DFT results

| crystal | method | separation work [J/m²] | minimum interfacial distance [Å] | contact potential difference Φ(ScSi) − Φ(Mg) [eV] |
|---|---|---|---|---|
| Cmcm ScSi(111) on P63/mmc Mg(10-10), fit 3 | r2SCAN+rVV10 | 1.53 | 2.65 | 0.471 |